| compound | space group | theory | result |
|---|---|---|---|
| YMg4Pd2 | P42/mnm | r2SCAN | absorptive part of the interband relative permittivity at 0.5 eV 120; absorptive part of the interband relative permittivity at 0.75 eV 82; absorptive part of the interband relative permittivity at 1 eV 48; absorptive part of the interband relative permittivity at 1.25 eV 29; absorptive part of the interband relative permittivity at 1.5 eV 18; absorptive part of the interband relative permittivity at 2 eV 10 |
| isoferroplatinum (FePt3) | - | r2SCAN | absorptive part of the interband relative permittivity at 0.5 eV 32; absorptive part of the interband relative permittivity at 0.75 eV 70; absorptive part of the interband relative permittivity at 1 eV 81; absorptive part of the interband relative permittivity at 1.25 eV 68; absorptive part of the interband relative permittivity at 1.5 eV 67; absorptive part of the interband relative permittivity at 2 eV 39 |
| CrRh2Sb | I4/mmm, #139 | r2SCAN | absorptive part of the interband relative permittivity at 0.5 eV 30; absorptive part of the interband relative permittivity at 0.75 eV 38; absorptive part of the interband relative permittivity at 1 eV 41; absorptive part of the interband relative permittivity at 1.25 eV 38; absorptive part of the interband relative permittivity at 1.5 eV 33; absorptive part of the interband relative permittivity at 2 eV 31 |
| Cu2MgSi | Cmcm, #63 | r2SCAN | absorptive part of the interband relative permittivity at 0.5 eV 43; absorptive part of the interband relative permittivity at 0.75 eV 25; absorptive part of the interband relative permittivity at 1 eV 21; absorptive part of the interband relative permittivity at 1.25 eV 22; absorptive part of the interband relative permittivity at 1.5 eV 22; absorptive part of the interband relative permittivity at 2 eV 20 |
| Ba2PdAg | P21/m | r2SCAN | absorptive part of the interband relative permittivity at 0.5 eV 11; absorptive part of the interband relative permittivity at 0.75 eV 10; absorptive part of the interband relative permittivity at 1 eV 11; absorptive part of the interband relative permittivity at 1.25 eV 16; absorptive part of the interband relative permittivity at 1.5 eV 16; absorptive part of the interband relative permittivity at 2 eV 11 |
| Ca2Au7Al12 | P-3 | r2SCAN | absorptive part of the interband relative permittivity at 0.5 eV 83; absorptive part of the interband relative permittivity at 0.75 eV 57; absorptive part of the interband relative permittivity at 1 eV 47; absorptive part of the interband relative permittivity at 1.25 eV 30; absorptive part of the interband relative permittivity at 1.5 eV 27; absorptive part of the interband relative permittivity at 2 eV 19 |
| HfNb4Ir5 | P4/mmm | r2SCAN | absorptive part of the interband relative permittivity at 0.5 eV 44; absorptive part of the interband relative permittivity at 0.75 eV 27; absorptive part of the interband relative permittivity at 1 eV 13; absorptive part of the interband relative permittivity at 1.25 eV 6.8; absorptive part of the interband relative permittivity at 1.5 eV 7.8; absorptive part of the interband relative permittivity at 2 eV 23 |
| Sr8Pd3Ag2 | Cmmm | r2SCAN | absorptive part of the interband relative permittivity at 3 eV 3.5; absorptive part of the interband relative permittivity at 5 eV 2.9 |
| CaGe2Ru2 | Fddd, #70 | r2SCAN | absorptive part of the interband relative permittivity at 0.5 eV 29; absorptive part of the interband relative permittivity at 0.75 eV 23; absorptive part of the interband relative permittivity at 1 eV 22; absorptive part of the interband relative permittivity at 1.25 eV 22; absorptive part of the interband relative permittivity at 1.5 eV 15; absorptive part of the interband relative permittivity at 2 eV 13 |
| Ag4CaIn | F-43m, #216 | r2SCAN | absorptive part of the interband relative permittivity at 0.5 eV 103; absorptive part of the interband relative permittivity at 0.75 eV 13; absorptive part of the interband relative permittivity at 1 eV 6.1; absorptive part of the interband relative permittivity at 1.25 eV 25; absorptive part of the interband relative permittivity at 1.5 eV 38; absorptive part of the interband relative permittivity at 2 eV 23 |
| AsBi2La4Se | P2/m, #10 | r2SCAN+rVV10 | absorptive part of the interband relative permittivity at 3 eV 10; absorptive part of the interband relative permittivity at 5 eV 8.8 |
| Mg2Ir2AgZn5 | P4/mbm | r2SCAN | absorptive part of the interband relative permittivity at 0.5 eV 99; absorptive part of the interband relative permittivity at 0.75 eV 67; absorptive part of the interband relative permittivity at 1 eV 59; absorptive part of the interband relative permittivity at 1.25 eV 34; absorptive part of the interband relative permittivity at 1.5 eV 21; absorptive part of the interband relative permittivity at 2 eV 17 |
| Ge4Pt3RhY2 | P-4m2, #115 | r2SCAN | absorptive part of the interband relative permittivity at 3 eV 11; absorptive part of the interband relative permittivity at 5 eV 8.2 |
| MnPd7Te2 | I4/mmm, #139 | r2SCAN | absorptive part of the interband relative permittivity at 0.5 eV 49; absorptive part of the interband relative permittivity at 0.75 eV 44; absorptive part of the interband relative permittivity at 1 eV 41; absorptive part of the interband relative permittivity at 1.25 eV 34; absorptive part of the interband relative permittivity at 1.5 eV 33; absorptive part of the interband relative permittivity at 2 eV 24 |
| Ba4I2SiTe | P2/m, #10 | r2SCAN+rVV10 | absorptive part of the interband relative permittivity at 3 eV 3.1; absorptive part of the interband relative permittivity at 5 eV 4.7 |
| AlCa2Pt3Si4 | P-4m2, #115 | r2SCAN | absorptive part of the interband relative permittivity at 3 eV 9.2; absorptive part of the interband relative permittivity at 5 eV 7.5 |
| Y2PdCu3Al4 | P-4m2 | r2SCAN | absorptive part of the interband relative permittivity at 0.5 eV 69; absorptive part of the interband relative permittivity at 0.75 eV 41; absorptive part of the interband relative permittivity at 1 eV 28; absorptive part of the interband relative permittivity at 1.25 eV 19; absorptive part of the interband relative permittivity at 1.5 eV 17; absorptive part of the interband relative permittivity at 2 eV 8.5 |
| Hf5MgRu6 | Immm, #71 | r2SCAN | absorptive part of the interband relative permittivity at 3 eV 17; absorptive part of the interband relative permittivity at 5 eV 14 |
| Ba2Cr2F2OSe2 | I4/mmm, #139 | r2SCAN | absorptive part of the interband relative permittivity at 3 eV 1.8; absorptive part of the interband relative permittivity at 5 eV 6.0 |
| CoFe3 | P4/nmm, #129 | r2SCAN | absorptive part of the interband relative permittivity at 3 eV 16; absorptive part of the interband relative permittivity at 5 eV 5.3 |
| TiPd2Zn | Fm-3m | r2SCAN | absorptive part of the interband relative permittivity at 3 eV 13; absorptive part of the interband relative permittivity at 5 eV 7.4 |
| P2Re4Th | Cmmm, #65 | r2SCAN | absorptive part of the interband relative permittivity at 0.5 eV 17; absorptive part of the interband relative permittivity at 0.75 eV 18; absorptive part of the interband relative permittivity at 1 eV 13; absorptive part of the interband relative permittivity at 1.25 eV 14; absorptive part of the interband relative permittivity at 1.5 eV 15; absorptive part of the interband relative permittivity at 2 eV 22 |
| Sr2CaAg4Zn3 | P-4m2 | r2SCAN | absorptive part of the interband relative permittivity at 0.5 eV 108; absorptive part of the interband relative permittivity at 0.75 eV 52; absorptive part of the interband relative permittivity at 1 eV 38; absorptive part of the interband relative permittivity at 1.25 eV 26; absorptive part of the interband relative permittivity at 1.5 eV 17; absorptive part of the interband relative permittivity at 2 eV 9.4 |
| CrTa4 | I4/m, #87 | r2SCAN | absorptive part of the interband relative permittivity at 0.5 eV 96; absorptive part of the interband relative permittivity at 0.75 eV 57; absorptive part of the interband relative permittivity at 1 eV 45; absorptive part of the interband relative permittivity at 1.25 eV 27; absorptive part of the interband relative permittivity at 1.5 eV 19; absorptive part of the interband relative permittivity at 2 eV 19 |
| YScCu4 | F-43m | r2SCAN | absorptive part of the interband relative permittivity at 3 eV 8.4; absorptive part of the interband relative permittivity at 5 eV 8.8 |
| O3RuSr | R-3c, #167 | r2SCAN | absorptive part of the interband relative permittivity at 3 eV 5.9; absorptive part of the interband relative permittivity at 5 eV 2.9 |
| NiGeSe | P21/c | r2SCAN | absorptive part of the interband relative permittivity at 0.5 eV 17; absorptive part of the interband relative permittivity at 0.75 eV 21; absorptive part of the interband relative permittivity at 1 eV 17; absorptive part of the interband relative permittivity at 1.25 eV 18; absorptive part of the interband relative permittivity at 1.5 eV 25; absorptive part of the interband relative permittivity at 2 eV 28 |
| Ag2O4Te | C2/m, #12 | r2SCAN | absorptive part of the interband relative permittivity at 0.5 eV 0.00; absorptive part of the interband relative permittivity at 0.75 eV 0.51; absorptive part of the interband relative permittivity at 1 eV 1.3; absorptive part of the interband relative permittivity at 1.25 eV 1.9; absorptive part of the interband relative permittivity at 1.5 eV 1.9; absorptive part of the interband relative permittivity at 2 eV 2.1 |
| La2NiP2Pd | P-6m2, #187 | r2SCAN | absorptive part of the interband relative permittivity at 3 eV 9.6; absorptive part of the interband relative permittivity at 5 eV 7.3 |
| In4RuSc5 | P4/mmm, #123 | r2SCAN | absorptive part of the interband relative permittivity at 0.5 eV 39; absorptive part of the interband relative permittivity at 0.75 eV 29; absorptive part of the interband relative permittivity at 1 eV 29; absorptive part of the interband relative permittivity at 1.25 eV 25; absorptive part of the interband relative permittivity at 1.5 eV 20; absorptive part of the interband relative permittivity at 2 eV 18 |
| Pd2Y4Zn | R-3m, #166 | r2SCAN | absorptive part of the interband relative permittivity at 3 eV 4.9; absorptive part of the interband relative permittivity at 5 eV 6.7 |
| Ba2Ca2Zn | I4/mmm, #139 | r2SCAN | absorptive part of the interband relative permittivity at 0.5 eV 43; absorptive part of the interband relative permittivity at 0.75 eV 37; absorptive part of the interband relative permittivity at 1 eV 31; absorptive part of the interband relative permittivity at 1.25 eV 22; absorptive part of the interband relative permittivity at 1.5 eV 13; absorptive part of the interband relative permittivity at 2 eV 6.4 |